Computed values

an O vacancy near the interface of Al2O3 on Al0.25Ga0.75N(0001), 1.7 Å into the amorphous Al2O3 from interface 2, the N face, (000-1), of Al0.25Ga0.75N against Al2O3, at a site bonded to 3 Al by hybrid DFT (HSE06) (remark: one site in one model; the defect moves or rebonds away from this site; a lower structure may be missing; this method missed its lab check) → energy of the +2/0 transition level relative to the valence-band edge of Al0.25Ga0.75N 2.56 eV, (+2/0) charge transition level below the CBM of Al0.25Ga0.75N 1.15 eV, +2/0 CTL referenced to the VBM of amorphous Al2O3 3.45 eV, depth of the (+2/0) defect level below the conduction band edge of amorphous Al2O3 1.98 eV
Al dangling bond (backed by three N) near the interface of Si3N4 on the polar faces of Al0.25Ga0.75N, 0.7 Å into the Al0.25Ga0.75N from interface 1, the metal face, (0001), of Al0.25Ga0.75N against Si3N4 by TASK (remark: one site in one model; one charge is only metastable; the same calculation in HSE06 failed its lab check on Si and SiC) → energy of the 0/-1 transition level relative to the valence-band edge of Al0.25Ga0.75N 3.98 eV